CH3NCH2 adsorbed on Si-terminated Mo3Si(110) precovered with 11.8 O per nm², 1.35 nm² surface supercell; optB88-vdW//rev-vdW-DF2 (remark: the same calculation in rev-vdW-DF2 missed its lab check on clean surfaces; the surface itself rearranges; the layer rearranges into a higher form than its reference, and a lower one may exist; the layer has a lower arrangement that the search missed); binding energy to the surface (negative if bound) -2.48 eV
initially bare Si(100), with buckled dimers (p(2×2)), then modified (added HCl: 6.8 per nm²), recoil ejection of Si2HCl3 from the surface, kick along the outward normal to the group Si2HCl3 as a whole, which has 2 Si-Si bonds to the surface and whose Si lies 3.16 Å below the highest atom, 1.18 nm² cell at 0 K, one trajectory after a recoil of 23.22 eV; r2SCAN molecular dynamics; force on the Si2HCl3 group directed back towards the surface at 75.73 fs 0.22 eV/Å; force on the Si2HCl3 group directed back towards the surface at 87.21 fs 0.11 eV/Å; force on the Si2HCl3 group directed back towards the surface at 101.1 fs -0.55 eV/Å
a-Si2N2O (1.7 NH2 nm⁻², 3.4 OH nm⁻², 3.4 NH nm⁻²), etch step (*NH)(*O)SiF2 + HCl(g) → (*NH)SiClF2 + *OH (HCl breaking the Si-O back bond; once the site has reacted with 1 HF), at the Si whose 1.62 Å bond ruptures, initially bound to F at 1.58 and 1.60 Å, O at 1.62 Å and N at 1.68 Å, lateral cell area 1.18 nm²; r2SCAN+rVV10 (remark: a proton is already shared or passed in the adsorbed state; one patch of a glass that a learned potential made; one site of one small amorphous model; the surface is metastable, as it has a lower form); change in zero-point energy upon adsorption, before reaction 0.13 eV
amorphous Ga-Zn oxide (Ga:Zn = 1:1), Ga atom (bonded to 4 O; 3.18 Å from the defect) at an O vacancy holding one H (charge -1; as H on metal; the missing O was bonded to 2 Ga and 1 Zn; nearest metals Ga at 1.4 Å, Ga at 2.0 Å, Zn at 2.0 Å, Ga at 3.3 Å and Ga at 3.5 Å); LAK on r2SCAN geometries (remark: such values missed their lab check; a learned potential made the glass; metals trap two of the electrons; includes a lasting rearrangement of the glass); nuclear quadrupole coupling constant C_Q of ⁷¹Ga 15.4 MHz
tetragonal (P42/nmc) Hf0.5Zr0.5O2 doped with 12.5 at.% Ce (cation basis), Hf14Zr14Ce4O64 SQS supercell, one configuration, matched to the polar phase's (111) plane at 0% biaxial strain, own lowest-energy orientation; r2SCAN meta-GGA (remark: the same calculation in r2SCAN+rVV10 missed its lab check; the tetragonal cell is distorted, and is tetragonal only on average); ΔE relative to the polar Pca2_1 film 32.3 meV per formula unit
ScF3(100) at its fivefold site, ligand transfer F* + SiCl(CH3)3 → Cl* + SiF(CH3)3, which hands Cl to a top Sc atom (originally bonded to 5 F), 1.62 nm² cell; r2SCAN+rVV10; Cl-Sc separation at the saddle point (bond formed in the reaction) 2.51 Å; Si-F separation at the saddle point (bond formed in the reaction) 2.03 Å; r(Si-Cl) at the TS, bond broken 2.49 Å; lower bound on the imaginary frequency of the first-order saddle point 140 cm-1
non-crystalline Hf0.5Zr0.5O2 layer over a non-crystalline SiO2 underlayer, O atom (bonded to 1 H at 0.97 Å, 1 Si at 1.70 Å and 1 Hf at 2.21 Å; bonded to the added H; 0.9 Å into the amorphous SiO2 from the interface) at interstitial H (charge +1; 1.7 Å into the amorphous SiO2 from the interface) in a stack; HSE06 hybrid DFT (remark: one small model of the interface); ground-state IAO charge of O -0.79 e
baddeleyite-type HfO2, complex of a N dopant on an O site and a Ca dopant on a Hf site, charge +2, spin 1/2, on the O site with 3 Hf at a mean 2.08 Å, about C1 symmetry, nucleus: O with 3 Hf at 2.05 to 2.12 Å, 2.59 Å from the atom with the most spin; HSE06 hybrid DFT; spin-up minus spin-down p occupation in the atom's PAW sphere 0.017 electrons